## C10H16O3 (P2_1)
r2SCAN+rVV10 results
conduction-band effective mass: 16.00 m₀

## NaCuS2O8 (C2/m)
r²SCAN results
conduction-band effective mass: 5.60 m₀

## Cs2Mo3O(PO4)(P2O7)2 (P21/m)
r2SCAN+U results
conduction-band effective mass: 8.60 m₀

## CuInGa4Se8 (P-42m)
r2SCAN+rVV10 results
conduction-band effective mass: 0.15 m₀

## C13H9FN4O4 (P-1)
r2SCAN+rVV10 results
conduction-band effective mass: 8.50 m₀

## Rb2U3O14Te2 (P-1)
r²SCAN results
conduction-band effective mass: 39.00 m₀

## Bi3LiO4Br2 (Amm2)
r²SCAN results
conduction-band effective mass: 0.49 m₀

## Mn2Cs3H9 (P6_3/mmc)
r²SCAN results
conduction-band effective mass: 4.30 m₀

## Li2ZrCl6 (lithium hexachlorozirconate) (P-31c)
r2SCAN+rVV10 results
conduction-band effective mass: 5.30 m₀

## β-lanthanum scandium borate
r²SCAN results
conduction-band effective mass: 5.90 m₀

## KYP2O7 (P21/c)
r²SCAN results
conduction-band effective mass: 0.57 m₀

## RhLiKF5 (C2/c)
r²SCAN results
conduction-band effective mass: 2.50 m₀

## Au2F5 (P-1)
r²SCAN results
conduction-band effective mass: 3.10 m₀

## MnTl6Cl8 (Fm-3m)
r2SCAN+U+rVV10 results
conduction-band effective mass: 0.34 m₀

## NbZrBiO6 (P-31c)
r²SCAN results
conduction-band effective mass: 0.90 m₀

## MnCrTi3P6O24 (P1)
r2SCAN+U results
conduction-band effective mass: 14.00 m₀

## Ti4MnNiZnMgO12 (P1)
r2SCAN+U results
conduction-band effective mass: 12.00 m₀

## C20H26Cl4F2N8P4 (P-1)
r2SCAN+rVV10 results
conduction-band effective mass: 9.50 m₀

## CdPb2O2IBr (Cm)
r2SCAN+rVV10 results
conduction-band effective mass: 0.48 m₀

## NiMnP2O8 (P2_1/m)
r2SCAN+U results
conduction-band effective mass: 2.50 m₀

## Cu2LiRbCl4 (I222)
r2SCAN+rVV10 results
conduction-band effective mass: 0.64 m₀

## GaNaF4 (Pbcn)
r²SCAN results
conduction-band effective mass: 0.59 m₀

## LiH2PO4 (monolithium phosphate) (Pna2_1)
r²SCAN results
conduction-band effective mass: 0.56 m₀

## IrMn2S6 (P-1)
r2SCAN+rVV10 results
conduction-band effective mass: 1.90 m₀